First-principles data

Crystal & Symmetry & Case & Theory & Remark & Result \\
\hline
gaseous WCl4(OSiMe3) & - & name: tetrachloro(trimethylsiloxo)tungsten & ωB97M-V//ωB97X-D3(BJ) & not checked against measurements & IE_ad 8.02 eV \\
amorphous ZrSiO$_4$ network & - & reaction Si-O + NH3 → Si-NH2 + H-O of one molecule with one Si-O bond, for one 1.67 Å Si–O bond chosen for a low-energy transition state, attacked Si bonded to 4 O, leaving O bonded to 1 Si and 2 Zr at 98° and 105° to that bond & r²SCAN+rVV10 & a learned potential made the glass; other bonds change too; a higher saddle may lie on the way & ZPE of the transition state minus that of the free gas and the empty glass 0.01 eV \\
SiMe3(NMe2) adsorbed on InP(100)-(2×2), ending in P dimers with one H each & - & adsorbed as the whole molecule, 0.72 per square nanometre & r²SCAN+rVV10 & - & nearest nonbonded approach of adsorbate N to surface H 2.04 Å \\
HCOOH* → COOH* + H* on acac-precovered Rh(111) (1.9 acac/nm²) & - & 1.57 nm² cell, acac: acetylacetonate & optB88-vdW//rev-vdW-DF2 & the same calculation in rev-vdW-DF2 missed its lab check on clean surfaces' barriers; the clean surface's value is doubtful; the clean surface's cell may differ in width & E$_{TS}$(covered) − E$_{TS}$(clean), both relative to the gas phase -0.12 eV \\
H$_2$ dissociation (H$_2$* → 2 H*) on Ru(0001) with 6.9 preadsorbed CH$_3$ per nm² & - & simulation cell of 1.02 nm² in the surface plane & harmonic transition-state theory on optB88-vdW//rev-vdW-DF2 & the same calculation in rev-vdW-DF2 missed its lab check on clean surfaces' barriers & lg(k$_{rev}$/s⁻¹) at 300 °C, site-normalised, unit coverages 11.2; log₁₀ of the reaction probability per gas-surface collision at 300 °C, without blocking by the layer 0.0 \\
2H-WS$_2$ & - & substitutional Mo on the W site next to H at an interstitial site, 2H polytype, at the measured lattice, charge +1, Cs symmetry, local vibrational mode: the 3rd highest of 5 & RPBE & - & harmonic wavenumber ν̃ 660 cm-1 \\
Al-doped Zn$_2$SnO$_4$ (P$_{4122}$), 6.25% Al_Zn, 1.5×10²¹ cm⁻³ & - & neutral dopant in a periodic supercell, site coordinated by 6 O, undoped r2SCAN lattice parameters, site symmetry 2, without SOC & HSE06 on r²SCAN geometries & not checked against measurements & dopant scattering strength for electrons 1.69 eV from the band edge at scattering vector 0.81 Å⁻¹, as rms matrix element times cell volume 12 eV Å³ \\
rutile GeO$_2$ & - & substitutional Ga on the Ge site next to an O monovacancy, minimum-energy configuration at every charge state & DFT-HSE06 & not checked against measurements & V$_{rel}$ (q = -1, E$_F$ = VBM) 4.1 Å3; relaxation volume at charge -1, Fermi level at the bottom of the conduction band -4.4 Å3; dΔE_f/dε for (001) in-plane biaxial strain (positive in tension), q = -1, ε$_F$ = 0 at the VBM -147 meV/%; formation energy strain slope, uniaxial tension ∥ [100], q = -1, E$_F$ − E$_{VBM}$ = 0 -40 meV/% \\
surface reaction Co(acac)(a) → Co(a) + acac(a) over Co/Si-terminated CoSi$_2$(110) & - & acac: acetylacetonate & rev-vdW-DF2 & the barrier may be too low, as DFT didn't follow the whole path & d$_{TS}$(Co-C), breaking bond 2.84 Å; magnitude of the imaginary vibrational wavenumber at the saddle point, slab kept rigid 59 cm-1; net Bader charge of the adsorbate at the transition state -2.26 e; zero-point energy contribution to the forward activation barrier 0.00 eV \\
reaction Ni(dmap)2* → Ni(CH3N(CH3)CH2C(CH3)O)(dmap)* + H* on Ni/Si-terminated NiSi(111) precovered with 3.9 CH3 per nm² & - & 1.54 nm² cell, dmap: 1-dimethylamino-2-propoxide & rev-vdW-DF2 & the barrier may be far too high, as the path may not begin at the reactant's lowest pose; the layer rearranges into a higher form than its reference, and a lower one may exist & d$_{TS}$(C-H), breaking bond 3.15 Å; magnitude of the imaginary vibrational wavenumber at the saddle point, slab kept rigid 703 cm-1; net Bader charge of the adsorbate at the transition state -0.46 e; zero-point energy contribution to the forward activation barrier -0.24 eV \\
gaseous SrMe2 & - & name: dimethylstrontium & binary-encounter-Bethe (BEB) theory on G0W0 levels//ωB97X-D3(BJ) & not checked against measurements & k$_{ion}$ (Maxwellian electrons, k$_{BT}$ = 2 eV) 1.7e-15 m³/s; k$_{ion}$ (Maxwellian electrons, k$_{BT}$ = 3 eV) 8.4e-15 m³/s; k$_{ion}$ (Maxwellian electrons, k$_{BT}$ = 5 eV) 3.6e-14 m³/s; k$_{ion}$ (Maxwellian electrons, k$_{BT}$ = 10 eV) 1.3e-13 m³/s \\
beta-Ga2O3 & C2/m & Zn on Ga's site next to interstitial Li, charge +2, spin 1, on the Ga site with 4 O at a mean 1.84 Å, about Cs symmetry, nucleus: Ga with 6 O at 1.92 to 2.06 Å, 2.02 Å from the atom with the most spin, mean of 2 alike & DD-PBE0 on HSE06 geometries & the isotropic part lacks core polarization & isotropic hyperfine parameter a(⁶⁹Ga) -28.8 MHz; Ga-69 dipolar hyperfine constant A$_{dip}$ (A∥ = A$_{iso}$ + 2A_dip) 0.21 MHz \\
amorphous In-Zn-O with In:Zn = 2:1 & - & Zn atom (neighbours O at 1.89, 2.06 and 2.08 Å; H at 1.74 Å; nearest metal Zn at 2.94 Å; 1.74 Å from the defect) at an O vacancy holding two H (charge +2; as one H on metal and a hydroxyl; the missing O was bonded to 1 In and 2 Zn; nearest metals Zn at 1.7 Å, In at 2.1 Å, Zn at 2.5 Å, In at 3.4 Å and In at 3.5 Å) & r²SCAN ΔSCF & not checked against measurements; a learned potential made the glass; without the cell's charged background, about 0.2 eV higher per unit of positive charge & Zn 2p XPS binding energy shift vs. the mean over Zn atoms in the defect-free film 0.82 eV \\
monoclinic HfO$_2$ & P2$_1$/c & O monovacancy next to an O monovacancy, 4-fold Hf-coordinated O site (mean distance 2.20 Å) and 4-fold Hf-coordinated O site (mean distance 2.20 Å), total magnetic moment 0 μB for q = -2 and 1 μB for q = -3 & DFT-HSE06 & the spin is unsure; such energies were too low in their lab check & Franck-Condon photoionization energy for electron release from charge -3 0.64 eV \\
Sn single atom on a free-standing 1H-MoSe$_2$ monolayer with a single O-for-Se substitution in the top Se layer & - & - & rev-vdW-DF2 on r²SCAN+rVV10 geometries & the same calculation in r2SCAN+rVV10 missed its lab check & depth of the deepest binding site below the free-atom energy (positive if bound) 1.46 eV; E$_{TS}$ − E$_{free}$ atom for penetration through the sheet 2.95 eV; lowest-energy-site energy with respect to an adatom on the pristine monolayer -0.35 eV; relative energy of the pass-through transition state (zero: adatom on pristine sheet) 4.06 eV \\
H-covered Ge(111) with one adatom bound to each topmost Ge & - & etch step (*Ge)GeF3 + HF(g) + H2O(g) → *GeH + GeF4(g) + H2O(g) (HF breaking the last Ge-Ge back bond, with H2O as the proton's relay; once the site has reacted with 2 HF), periodic slab with a lateral area of 1.25 nm² & HSE06-D3(BJ)//r²SCAN+rVV10 & not checked against measurements; may include the relief of strain in an etched pit; other bonds change too; the product probably lies well above its usual form & E$_{rxn}$ (non-interacting products minus non-interacting reactants) 1.41 eV \\
w-AlN & - & substitutional Ir on the Al site, charge +1, spin 1/2, about C1 symmetry, nucleus: Al with 4 N at 1.87 to 1.88 Å, 3.25 Å from the atom with the most spin & r²SCAN on HSE06 geometries & the sign means little, as η is near 1 & e²qQ/h of ²⁷Al 2.20 MHz \\
hydrogen-passivated silicon (111) surface & - & reaction Si(SiH3)4(g) + H* → Si(SiH3)3* + SiH4(g) (exchange with a surface group; the two bonds swap partners) at a surface Si atom, 1.15 nm² slab cell & transition-state theory on HSE06-D3(BJ)//r²SCAN+rVV10 & not checked against measurements & log10 k (s⁻¹) for barrier crossing from the adsorbed state, 400 °C -6.1; log10 k (s⁻¹) for barrier crossing from the adsorbed state, 600 °C -1.8; log10 k (s⁻¹) for barrier crossing from the adsorbed state, 800 °C 1.0; log10 k (s⁻¹) for barrier crossing from the adsorbed state, 1000 °C 2.8 \\
heavily doped CdTe (F-43m) with 3.12% substitution of Te by I ([I] = 4.5×10²⁰ cm⁻³) & - & periodic doping, neutral charge state, lattice vectors held at pristine r2SCAN+rVV10 values, SOC off & DFT-r2SCAN & not checked against measurements & relative band velocity at E$_F$ (doped/undoped, with the dopant-array band-folding correction) 0.99; spectral weight of the unfolded band at the Fermi surface 98 %; proportion of the band's wavefunction weight on I sites at E = E$_F$ 1.6 %; projection of the pristine host band onto the atom the dopant replaces, at the Fermi surface 1.7 % \\
product complex of the vapor-phase ligand redistribution SiCl$_2$(CH$_2$CH$_3$)$_2$ + Zn(C$_2$H$_5$)$_2$ → SiCl(CH$_2$CH$_3$)$_3$ + Zn(C$_2$H$_5$)Cl & - & singlet state & ωB97X-D3(BJ) & - & entropy relative to the separated reactants at 298 K and 1 bar -166.8 J/(mol K); Cl–Zn distance for the extra bond between the two reactants 2.70 Å; MBO of the extra Cl–Zn bond between the two reactants 0.20; net charge of the first reactant fragment from Hirshfeld population analysis -0.16 e \\
amorphous In-Zn-O with In:Zn = 1:1 & - & metal with a share of the trapped electrons at an O vacancy (charge 0) & DFT-r2SCAN & such values missed their lab check, which had only other elements; a learned potential made the glass; some sites may ionize in a larger cell; some sites aren't minima in HSE06; some sites include a lasting rearrangement of the glass & mean absolute ¹¹⁵In NQCC (C_Q) for 26 sites occupied by In 227 MHz; unsigned quadrupolar coupling C_Q of the ¹¹⁵In nucleus, lowest value among 26 sites where the species is In 83 MHz; maximum magnitude of the ¹¹⁵In quadrupolar coupling constant C_Q over 26 In sites 412 MHz; 1σ width of the distribution of indium-115 quadrupolar coupling (C_Q) magnitudes over 26 In sites 83 MHz; mean absolute nuclear quadrupole coupling constant C_Q of indium-115 across the 10 sites with 3 bonded oxygen neighbours 256 MHz; mean absolute nuclear quadrupole coupling constant C_Q of indium-115 across the 10 sites with 4 bonded oxygen neighbours 229 MHz \\
Σ9 (221)[1$\bar{1}$0] symmetric tilt grain boundary in face-centred cubic Al with Hg replacing Al at the boundary & - & boundary area 0.48 nm² per mercury atom, laterally clamped tension normal to the boundary at 0 K, bicrystal with 80 sites, least width 5.6 Å, boundary spacing 14 Å, clean bicrystal length as gauge length, tension counted positive & DFT-PBEsol & - & normal stress under 0% tensile strain -0.4 GPa; normal stress under 3% tensile strain 2.6 GPa; normal stress under 6% tensile strain 4.6 GPa; normal stress under 9% tensile strain 6.2 GPa; normal stress under 12% tensile strain 7.1 GPa; normal stress under 15% tensile strain 7.5 GPa \\
tetragonal BaTiO$_3$ & - & substitutional Ta on the Ba site & DFT-HSE06 & the perfect host is probably unstable at 0 K; spin-orbit coupling matters here, and is left out; less sure for a partly filled d or f shell; the host's gap is unsure & triple donor level (3+/2+) below E$_c$ 0.27 eV \\
Si–N bond cleavage by aqueous H$_2$F$_3$⁻ in the silicon nitride cluster model Si(OH)F$_2$-NHSiH$_3$ & - & 3 added explicit waters, c(etchant) = 1 mol/L, along the associative path & r²SCAN-D4/SMD//B3LYP-D4 & this method missed its lab check; the change with temperature is unreliable; ωB97M-V's Si-N barriers are far below those from measured etch rates & log10(k$_{Eyring}$/s⁻¹) per bond at 80 °C with 1 mol/L etchant 8.6 \\